Calculated properties

crystal	case	functional	remark	adsorption energy penalty vs. the clean surface (positive = weaker binding) [eV]
atomic H on H-precovered Ru(10-15) (8.9 H/nm²)	1.69 nm² of surface per periodic cell	rev-vdW-DF2	this method missed its lab check on clean surfaces; the clean surface's cell may differ in width	0.16
MoCp2Cl2 adsorbed on Mo(110) precovered with 5.7 CH3 per nm²	1.75 nm² of surface per periodic cell	RPBE//rev-vdW-DF2	the same calculation in rev-vdW-DF2 missed its lab check on clean surfaces; an adsorbed state may be short-lived; it may split as it lands	2.31